Calculated properties

Compound & Space group & Theory & Cohesive energy correction ΔE_coh from diffusion quantum Monte Carlo [eV atom⁻¹] \\
\hline
sodium sulphide & Pnma, No. 62 & diffusion Monte Carlo on cohesion (with LDA's fixed nodes, against r²SCAN+rVV10) & -0.06 \\
trirutile magnesium antimonate & - & diffusion Monte Carlo on cohesion (with LDA's fixed nodes, against r²SCAN) & 0.08 \\